At the r²SCAN+U level, a neutral Mo vacancy (VMo) in alpha-MoNiO₄ (C2/m, no. 12) (4i, frac. coords. 0.22 0 0.86, μ_Mo at the Mo-rich limit) shows a change in total magnetic moment of -2 Bohr magnetons.